DFT results

* rhombohedral MnAu$_{6}$Zn$_{8}$ (R-3, no. 148): DFT (r2SCAN) unsigned quadrupole coupling constant (QCC) of Au 103 MHz, highest-frequency Au NQR line 52.6 MHz
* tetragonal PdPt$_{4}$InGe (P4/mmm, no. 123): DFT (r2SCAN) unsigned quadrupole coupling constant (QCC) of Ge 1.16 MHz, highest-frequency Ge NQR line 0.194 MHz
* triclinic K$_{2}$HgMnCl$_{6}$ (P-1, no. 2): r2SCAN+U+rVV10 unsigned quadrupole coupling constant (QCC) of Hg 81.6 MHz, highest-frequency Hg NQR line 41.4 MHz
* trigonal Hf$_{2}$AuZn$_{6}$ (P-3m1, no. 164): DFT (r2SCAN) unsigned quadrupole coupling constant (QCC) of Au 96.3 MHz, highest-frequency Au NQR line 48.2 MHz
* Cu2HgI3Br (Cm): r2SCAN+rVV10 unsigned quadrupole coupling constant (QCC) of Hg 67.2 MHz, highest-frequency Hg NQR line 33.7 MHz
* tetragonal Zr$_{2}$IrAu (P4/mmm, no. 123): DFT (r2SCAN) unsigned quadrupole coupling constant (QCC) of Ir 82.1 MHz, highest-frequency Ir NQR line 41.1 MHz, electric field gradient (EFG) V$_{zz}$ at gold nuclei -6.95 ×10²¹ V/m², asymmetry parameter η of the Au EFG tensor 0.00, unsigned quadrupole coupling constant (QCC) of Au 91.9 MHz, highest-frequency Au NQR line 46.0 MHz
* tetragonal Cs$_{4}$OsO$_{4}$ (I4/m, no. 87): DFT (r2SCAN) unsigned quadrupole coupling constant (QCC) of Os 607 MHz, highest-frequency Os NQR line 304 MHz, electric field gradient (EFG) V$_{zz}$ at oxygen nuclei -1.95 ×10²¹ V/m²
* TaNbPtAu (P4mm): DFT (r2SCAN) unsigned quadrupole coupling constant (QCC) of Au 87.8 MHz, highest-frequency Au NQR line 43.9 MHz
* tetragonal TiNb$_{2}$Au (P4mm, no. 99): DFT (r2SCAN) unsigned quadrupole coupling constant (QCC) of Au 288 MHz, highest-frequency Au NQR line 144 MHz
* C11H5AuCl2F5N (P-1): r2SCAN+rVV10 unsigned quadrupole coupling constant (QCC) of Au 239 MHz, highest-frequency Au NQR line 134 MHz
* orthorhombic La$_{2}$IrB$_{10}$ (Pbam, no. 55): DFT (r2SCAN) unsigned quadrupole coupling constant (QCC) of Ir 111 MHz, highest-frequency Ir NQR line 58.3 MHz
* monoclinic IrAu$_{2}$Sn$_{4}$ (C2/m, no. 12): DFT (r2SCAN) unsigned quadrupole coupling constant (QCC) of Au 270 MHz, highest-frequency Au NQR line 136 MHz
* triclinic K$_{2}$MgHgI$_{6}$ (P1, no. 1): r2SCAN+rVV10 unsigned quadrupole coupling constant (QCC) of Hg 275 MHz, highest-frequency Hg NQR line 144 MHz
* trigonal RbPuAu$_{2}$Sb$_{2}$ (P-3m1, no. 164): r2SCAN+rVV10 unsigned quadrupole coupling constant (QCC) of Au 492 MHz, highest-frequency Au NQR line 246 MHz, asymmetry parameter η of the Sb EFG tensor 0.05
* tetragonal VPdPtAu (P4mm, no. 99): DFT (r2SCAN) unsigned quadrupole coupling constant (QCC) of Au 86.6 MHz, highest-frequency Au NQR line 43.5 MHz
* tetragonal Lu$_{2}$Au$_{2}$In (P4/mbm, no. 127): DFT (r2SCAN) unsigned quadrupole coupling constant (QCC) of Au 219 MHz, highest-frequency Au NQR line 126 MHz
* monoclinic K$_{2}$AuH$_{3}$ (C2/c, no. 15): DFT (r2SCAN) unsigned quadrupole coupling constant (QCC) of Au 1036 MHz, highest-frequency Au NQR line 544 MHz
* K2Hg2HfI6 (C2/m): r2SCAN+rVV10 unsigned quadrupole coupling constant (QCC) of Hg 36.2 MHz, highest-frequency Hg NQR line 19.5 MHz, asymmetry parameter η of the Hf EFG tensor 0.03
* tetragonal Ba$_{4}$MgIn$_{3}$ (P4/mmm, no. 123): DFT (r2SCAN) unsigned quadrupole coupling constant (QCC) of Mg 0.253 MHz, highest-frequency Mg NQR line 0.076 MHz
* hexagonal La$_{3}$Ir$_{2}$PtZn$_{3}$ (P-62m, no. 189): DFT (r2SCAN) unsigned quadrupole coupling constant (QCC) of Ir 393 MHz, highest-frequency Ir NQR line 196 MHz
* tetragonal NbAuGa$_{2}$ (P4/mmm, no. 123): DFT (r2SCAN) unsigned quadrupole coupling constant (QCC) of Au 338 MHz, highest-frequency Au NQR line 169 MHz
* tetragonal NiPdPtAl (I-4m2, no. 119): DFT (r2SCAN) unsigned quadrupole coupling constant (QCC) of Al 0.406 MHz, highest-frequency Al NQR line 0.122 MHz
* rhombohedral CaLa$_{2}$Ir (R-3m, no. 166): DFT (r2SCAN) unsigned quadrupole coupling constant (QCC) of La 0.813 MHz, highest-frequency La NQR line 0.174 MHz, electric field gradient (EFG) V$_{zz}$ at iridium nuclei -3.23 ×10²¹ V/m², asymmetry parameter η of the Ir EFG tensor 0.00, unsigned quadrupole coupling constant (QCC) of Ir 63.8 MHz, highest-frequency Ir NQR line 31.9 MHz
* monoclinic BaAuZn (C2/m, no. 12): DFT (r2SCAN) unsigned quadrupole coupling constant (QCC) of Au 247 MHz, highest-frequency Au NQR line 126 MHz
* CoRh5Ir2 (I4/mmm): DFT (r2SCAN) unsigned quadrupole coupling constant (QCC) of Ir 6.17 MHz, highest-frequency Ir NQR line 3.18 MHz
* tetragonal Hf$_{2}$CuAu (P4mm, no. 99): DFT (r2SCAN) unsigned quadrupole coupling constant (QCC) of Au 184 MHz, highest-frequency Au NQR line 91.9 MHz
* orthorhombic VRuRhIr (Pmmm, no. 47): DFT (r2SCAN) unsigned quadrupole coupling constant (QCC) of Ir 65.4 MHz, highest-frequency Ir NQR line 32.8 MHz
* tetragonal BaAuZn$_{3}$ (I4mm, no. 107): DFT (r2SCAN) unsigned quadrupole coupling constant (QCC) of Au 137 MHz, highest-frequency Au NQR line 68.7 MHz
* tetragonal Y$_{5}$Pd$_{2}$Au (I4/mcm, no. 140): DFT (r2SCAN) unsigned quadrupole coupling constant (QCC) of Au 71.9 MHz, highest-frequency Au NQR line 35.9 MHz
* hexagonal CaAu$_{3}$In$_{2}$ (P6/mmm, no. 191): DFT (r2SCAN) unsigned quadrupole coupling constant (QCC) of Au 78.7 MHz, highest-frequency Au NQR line 42.0 MHz
* CoIrS4 (P21/c): DFT (r2SCAN) unsigned quadrupole coupling constant (QCC) of Ir 128 MHz, highest-frequency Ir NQR line 66.2 MHz
* orthorhombic CaLaRhAu (Amm2, no. 38): DFT (r2SCAN) unsigned quadrupole coupling constant (QCC) of Au 206 MHz, highest-frequency Au NQR line 107 MHz